{"formula": "Pb3Se2Te", "sg": "P-3m1", "case": "(11-20) surface, 8.8 Å film", "xc": "DFT-r2SCAN", "CBM depth below vacuum [eV]": 3.54}
{"formula": "Ga2Al3P5", "sg": "R3m", "case": "(11-20) surface, 5.8 Å film", "xc": "HSEsol", "CBM depth below vacuum [eV]": 4.97}